formula	symmetry	system	functional	result
F1 O1 V1	Pmn21	-	r²SCAN+U fit to orders, mean field	MFA Curie temperature from a fit to different magnetic orderings 474 K
Mn1 O4 Ta1	I41md	transition: Curie	r²SCAN fit to orders, mean field	MFA Curie temperature from a fit to different magnetic orderings 238 K
F6 Ni1 Rh1	R-3	-	r²SCAN+U fit to orders, mean field	MFA Curie temperature from a fit to different magnetic orderings 72 K
F8 Mn3 V1	P-31m	transition: Curie	r²SCAN+U fit to orders	MFA Curie temperature from a fit to different magnetic orderings 55 K; Weiss temperature θ from a fit to spin-configuration energies -43 K; magnon bandwidth from energy mapping 13 meV; D_sw (energy-mapping method) 22 meV Å²
Co1 Fe3 O6	Cm	transition: Curie	r²SCAN+U fit to orders	MFA Curie temperature from a fit to different magnetic orderings 958 K; Weiss temperature θ from a fit to spin-configuration energies -1311 K
Mn1 Ni1 O5 P1	C2/c	transition: Curie	r²SCAN+U fit to orders, mean field	MFA Curie temperature from a fit to different magnetic orderings 143 K
Cr1 Ge1 O4	I41/a	transition: Curie	r²SCAN+U fit to orders	MFA Curie temperature from a fit to different magnetic orderings 344 K; Weiss temperature θ from a fit to spin-configuration energies 344 K; magnon bandwidth from energy mapping 168 meV; D_sw (energy-mapping method) 186 meV Å²
Ac2 Mn1 Ni1 O6	R-3	-	r²SCAN+U fit to orders, mean field	MFA Curie temperature from a fit to different magnetic orderings 496 K